Simulation summary

| crystal | space group | case | functional | remark | result |
|---|---|---|---|---|---|
| orthorhombic BaSrPt₂Sn₆ | No. 38 | - | rev-vdW-DF2 | doubtful: it includes the strain energy of another functional's geometry | formation enthalpy -0.66 eV per atom |
| BeCdSnSiP4 | I-4 | - | r²SCAN | - | density ρ 3.926 g/cm^3; average nearest-neighbour interatomic distance 2.317 Å; unit-cell parameter a 5.468 Å; cell length c 11.10 Å; mean nearest-neighbour (NN) distance of tin for a coordination number of 4 2.499 Å; mean nearest-neighbour (NN) distance of silicon for a coordination number of 4 2.278 Å |
| hexagonal Zr₆MnSi₂ | No. 189 | - | PBEsol+DMFT | - | largest screened d-shell local moment in the paramagnetic phase 0.471 Bohr magnetons; largest unscreened (instantaneous) d-shell local moment 2.052 Bohr magnetons |
| cubic MgGa₅O₈ | No. 216 | nitrogen at the oxygen position (next to 4 Ga), N doping level: 6.25% | GGA-PBEsol | - | electronic density of states near the Fermi level (within about 0.4 eV) 0.051 states/eV per atom |
| orthorhombic Ba₂Mg₄In₃Ga | No. 21 | gold at the indium position (4-fold site), site fraction 1/9 | rev-vdW-DF2 | doubtful: it includes the strain energy of another functional's geometry | ΔE_sub -0.67 eV |
| YRhZn | - | (10-10)-oriented slab, ca. 12 Å thick, in the ordered crystal's own setting, outermost Rh sites occupied by Ir | r²SCAN | - | electronic density of states near the Fermi level (within about 0.2 eV) 0.356 states/eV per atom |
| tetragonal LaSnSe | No. 129 | neutral antisite selenium on the tin sublattice, relative to the pure elements, supercell of 24 atoms | rev-vdW-DF2 | doubtful: it includes the strain energy of another functional's geometry | E_form -1.15 eV |
| tetragonal Rh₃Si(101) slab | No. 140 | thickness t = 6.5 Å | r2SCAN+SOC | - | E_vac − EF 4.91 eV |
| hexagonal ScRh₃B₄ | No. 176 | neutral scandium vacancy, calculated in a cell of 32 atoms | GGA-PBEsol | - | electronic density of states near the Fermi level (within about 0.4 eV) 0.279 states/eV per atom |
| tetragonal Cu₄Zn₄Al(110) slab | No. 139 | thickness t = 11.0 Å | HSE06 | doubtful | electronic density of states near the Fermi level (within about 0.2 eV) 0.206 states/eV per atom |
| trigonal Hf₆CN₂ | No. 162 | - | GGA-PBEsol | - | electronic density of states near the Fermi level (within about 0.2 eV) 0.867 states/eV per atom |
| LaY2B6 | R-3m | - | r²SCAN | - | formation enthalpy -0.47 eV per atom |